According to PBEsol, orthorhombic GaAl3As4 (space group Amm2, orthorhombic) has a theoretical band gap Eg of 1.07 eV. As measured, Ga0.25Al0.75As (alloy, F-43m) has a band gap of 2.0 eV (300 K, indirect, Schottky barrier photoresponse). According to HSE06, trigonal Al6P5As (space group P3m1, trigonal) (at p = 1.5 GPa) has a theoretical band gap Eg of 1.95 eV. At the HSE12s level, hexagonal HfZnNiAl (space group P6_3mc, hexagonal) shows a theoretical band gap Eg of 0.00 eV. At the r2SCAN0 level, monoclinic LiInZrSe3 (space group P2_1/m, monoclinic) shows a theoretical band gap Eg of 1.80 eV.